Compound	Space group	Theory	Excess of the least direct gap over the band gap by DD-r2SCANH [eV]
Ti3GeO8	I-42m	DD-r²SCANH with spin-orbit coupling	0.06
rhombohedral Ba$_2$BiNbO$_6$	R$\bar{3}$	DD-r²SCANH with spin-orbit coupling	0.03